DFT results

According to r²SCAN+D4, NaBrO3 (P213) has an ε(0) of 6. Measurements on it find a static permittivity of 5.7 (298 K, at 1 kHz, constant stress).
According to r²SCAN+D3, monoclinic titanium trisulphide (TiS3) (No. 11) (remark: without LO-TO splitting) has a highest optical phonon frequency at Γ of 573 1/cm. When it is measured, the highest zone-centre phonon is 559 cm⁻¹ (type B, Ag diatomic stretching mode, Raman scattering).
At the PBE0 level, Sr3Ga3TaSi2O14 (P321) shows a theoretical lowest direct bandgap of 6.65 eV.
At the r²SCAN level, cubic dimagnesium stannide shows an a-axis lattice constant of 6.761 Å. In the lab, it shows a = 6.777 Å (fluorite type (C1)).
At the HSE06 level, rhombohedral sodium lutetium sulfide (NaLuS2) (No. 166) shows a theoretical lowest direct bandgap of 4.38 eV.
At the r²SCAN+D3 level, tetragonal triuranium silicide (U3Si) (No. 140) shows a local spin moment on U of 0.50 μ_B.
At the DD-r²SCANH with spin-orbit coupling level, 2H-tungsten(IV) selenide (geometry optimized at the r²SCAN+rVV10 level) shows a theoretical VBM–CBM gap of 1.4 eV. In experiments on it, the band gap is 1.2 eV (layer-type).
At the an optimally tuned hybrid with spin-orbit coupling level, monoclinic Bi2CdS4 (No. 12) (geometry optimized at the r²SCAN+rVV10 level) shows a theoretical lowest direct bandgap of 1.72 eV.